First-principles data

* BaSb2O4 (C2/m): r2SCAN+rVV10 CBM effective mass 1.40 m_e
* Ag2Fe(BO3)2 (P-1, No. 2): r2SCAN+U average Bader charge of Ag 0.85 e, average Bader charge of Fe 2.02 e, average Bader charge of B 2.41 e, average Bader charge of O -1.42 e